DFT results

At the r²SCAN+U level, CaCrSi4O10 [P4/ncc] shows a net magnetization of 0.00 μB/atom.
According to r2SCAN, Pd8CuTe2 [Immm] has an interband part of Im ε(ω) at a photon energy of 0.5 eV of 88, an interband part of Im ε(ω) at a photon energy of 0.75 eV of 57, an interband part of Im ε(ω) at a photon energy of 1 eV of 48, an interband part of Im ε(ω) at a photon energy of 1.25 eV of 35, an interband part of Im ε(ω) at a photon energy of 1.5 eV of 29 and an interband part of Im ε(ω) at a photon energy of 2 eV of 18.
According to r2SCAN, Ba4MgAg3 [Pmm2] has a volume-normalized absorption cross section of a small nanosphere in water (400–700 nm) of 45 μm²/μm³ and a volume-normalized absorption cross section of a small nanosphere in water (700–1350 nm) of 7.1 μm²/μm³.
According to r²SCAN shifted to the HSE06 gap, RbAl(SeO4)2 [P-3] has a direct absorption onset at α = 1 μm⁻¹ of 6.45 eV, a computed absorption threshold measured from the band-gap energy of 0.59 eV, a direct absorption onset at α = 10 μm⁻¹ of 6.89 eV, an absorption coefficient at 589 nm from direct transitions of 0.00 per μm and a limiting efficiency of a 0.5-micrometre-thick solar cell based on the direct absorption spectrum of 0.0 %.